First-principles data

1. amorphous InGaZnO4 generated with a cooling rate of 3 K/ps, O atom (bonded to 1 In, 1 Ga and 2 Zn; 2.86 Å from the defect) at interstitial H (charge -1; as H on metal; nearest metals Ga at 1.6 Å, Zn at 2.0 Å, Zn at 2.4 Å, Ga at 3.1 Å and Zn at 3.1 Å): HSE06 on r2SCAN geometries (remark: such values missed their lab check; a learned potential made the glass; usually not the lowest form at this charge) quadrupole coupling C_Q of ¹⁷O -2.64 MHz